First-principles data

| formula | space group | case | method | remark | result |
|---|---|---|---|---|---|
| hydroxylated α-cristobalite SiO2(101) (single silanols, 4.9 OH/nm²) | - | O atom (bonded to C and Al) of intact adsorbed Al(OiPr)3, coverage 0.61 per nm² | r2SCAN+rVV10 | - | bond length O-C 1.41 Å; bond length O-Al 1.70 Å; height above the adsorbate-free surface's top heavy atom 2.8 Å |
| bare Mo(110) | - | reaction BuCHCH2 → C6H11* + H* (by C-H scission; BuCHCH2 = 1-hexene), 1.12 nm² cell | RPBE//r2SCAN+rVV10 | not checked against measurements | reaction energy (from the separated reactants to the adsorbed products) -0.91 eV |
| reactant complex of the gas-phase abstraction Ru(Me-amd)2(CO)2 + H → Ru(CH3NC(CH3)NCH2)(Me-amd)(CO)2 + H2 | - | doublet; Me-amd: N,N'-dimethylacetamidinate | ωB97M-V//ωB97X-D3(BJ) | not checked against measurements | enthalpy at 298 K relative to the separated reactants 0.5 kJ/mol |
| Ti substituting for Si at the (101) twin boundary in C54 TiSi2 | - | one antisite atom per 0.80 nm², with a the shortest axis and c the longest | PBEsol | not checked against measurements | segregation energy from a substitutional site in bulk TiSi2 (negative if bound) (most stable site) -0.64 eV |
| cubic ruthenium monosilicide | Pm-3m | antisite mixing between the sublattices, long-range order parameter 0.91, where 1 is ordered and 0 random, atoms at rest, averaged over directions | r2SCAN + Kubo-Greenwood on PBEsol geometries | not checked against measurements | residual resistivity 129 μΩ cm |
| silicon | - | In at a substitutional site neighboring the C interstitial (In_{Si}–C_{i}), in its lowest form at each charge | r2SCAN | - | transition level above valence band (0/-1) 0.42 eV; pressure coefficient of the transition level's height above the valence band (0/-1) -7 meV/GPa; pressure coefficient of the transition level's depth below the conduction band (0/-1) -10 meV/GPa |
| cubic GaRhLi2 | F-43m | - | r2SCAN | not checked against measurements | share of the projected density of states at the Fermi level (Ga p orbitals) 40 % |
| gaseous SOF4⁻ | - | doublet, anion of: thionyl tetrafluoride | ωB97X-D3(BJ) | - | S-O distance 1.431 Å; S-F distance (center to ligand) 1.723 Å; smallest F-S-F angle 88 degrees; largest F-S-F angle 159 degrees; F-S-O angle 100 degrees |
| film of SiO2 on (001) Si0.75Ge0.25 fully strained to Si | - | O atom (bonded to 2 Si at 1.61 to 1.63 Å with an angle of 166°; 1.6 Å from the defect's centre; 0.4 Å into the amorphous SiO2 from the interface) at a Si dangling bond (backed by two Si and one O) (charge 0; spin moment 1 μB; 0.8 Å into the Si0.75Ge0.25 from the interface) in a stack | HSE06 | one small model of the interface; the alloy is an ordered stand-in | intrinsic-atomic-orbital (IAO) charge of O (ground state) -0.90 e |
| aqueous-phase Si–F bond scission in SiH3-F by water (aided by HF) | - | 3 further explicit waters, etchant at 1 mol/L, associative path | ωB97M-V/SMD//B3LYP-D4 | this method missed its lab check; no saddle was found, so a constrained structure stands in for it | electronic energy of the first transition state relative to the separated reactants (Si-O forms) -13.7 kJ/mol |
| gas-phase Ir(NO)⁺ production via e⁻ + Ir(CO)(NO) → Ir(NO)⁺ + CO + 2e⁻ | - | - | CCSD(T)//ωB97X-D3(BJ) | not checked against measurements; some of this molecule's thresholds have a large triples correction; includes a large, rough spin-orbit shift; spin-contaminated | thermochemical threshold energy at 0 K 10.74 eV |
| the reaction Al(N(CH3)2)2Cl* → Al(N(CH3)2)Cl* + N(CH3)2* on Al/Rh-terminated RhAl(110) | - | - | RPBE//rev-vdW-DF2 | - | activation barrier from the adsorbed reactant 0.67 eV; energy of the transition state relative to the gas-phase reactant -0.44 eV |
| amorphous InGaZnO_x (In/Ga/Zn molar ratio 10/1/1) | - | In atom (neighbours O at 2.01, 2.10, 2.11 and 2.20 Å; H at 1.99 Å; nearest metal In at 3.06 Å; 1.99 Å from the defect) at an O vacancy holding two H (charge +2; as one H on metal and a hydroxyl; the missing O was bonded to 4 In; nearest metals In at 2.1 Å, In at 2.2 Å, In at 2.3 Å, In at 2.3 Å and In at 3.4 Å) | r2SCAN | such values missed their lab check, which had only other elements; a learned potential made the glass | quadrupole coupling C_Q of ¹¹⁵In 211 MHz; field-gradient asymmetry η 0.52 |
| an isolated pair of neutral Cu and Bi atoms | - | lowest electronic state found | scalar-relativistic r2SCAN | - | highest occupied orbital energy (0.8 Å apart) -7.07 eV; highest occupied orbital energy (0.9 Å apart) -6.98 eV; highest occupied orbital energy (1 Å apart) -5.96 eV; highest occupied orbital energy (1.1 Å apart) -5.59 eV; highest occupied orbital energy (1.2 Å apart) -5.21 eV; highest occupied orbital energy (1.3 Å apart) -4.90 eV |
| the aqueous cleavage of the Si-F bond of SiH3-F by water | - | 3 further explicit waters, in pure water, associative path | ωB97M-V/SMD//B3LYP-D4 | this method missed its lab check | gas-phase electronic part of the Gibbs energy barrier at 25 °C 106.0 kJ/mol; continuum solvation part of the Gibbs energy barrier at 25 °C -85.2 kJ/mol; zero-point part of the Gibbs energy barrier at 25 °C 5.6 kJ/mol; thermal enthalpy part of the Gibbs energy barrier at 25 °C -3.0 kJ/mol; entropic (-TΔS) part of the Gibbs energy barrier at 25 °C 41.5 kJ/mol |
| zinc-blende-type GaN alloyed with B at a cation fraction of 4.17% | - | stress-free, one quasi-random Ga46B2N48 cell | r2SCAN+rVV10 | not checked against measurements | lattice constant a 4.453 Å |